Task: estimate the SOGGA result for InRuMn2 in F-43m.
Answer: magnetic moment 0.26 μB per atom

Q: What does LDA (VWN) give for 1T-TiTe2 in P-3m1?
A: The DOS near EF (about ±0.2 eV) is 0.515 states/eV per atom and the average Fermi velocity is 3.978 10⁵ m/s.

Q: What does DFT (r2SCAN) give for Ru2LiNaSe6 in C2?
A: The d_avg (Se site to first-shell neighbours) is 2.573 angstrom.

Task: estimate the rev-vdW-DF2 result for CdSn2ZnO4 in Imm2.
Answer: mean atomic volume 17.1 Å^3/atom

Task: estimate the DFT (r2SCAN) result for Ni3ScSi2 in P6/mmm (at the lattice parameters of YNi3Si2).
Answer: magnetic moment 0.00 μB per atom

Q: What does DFT (r2SCAN) give for Re2WNbTe8 in Pmm2?
A: The DOS near EF (about ±0.4 eV) is 0.463 states/eV per atom.

Task: estimate the rMS-RPBEl result for MoWTi2C4 in C2/m.
Answer: DOS near EF (about ±0.2 eV) 0.316 states/eV per atom

Task: estimate the hybrid DFT (HSE06) result for ZnLi2Br2I2 in P1 (+2% axial strain in the [010] direction).
Answer: longest Br–neighbour distance in the first coordination sphere 2.548 angstrom and strain averaged over the two transverse directions -0.747 %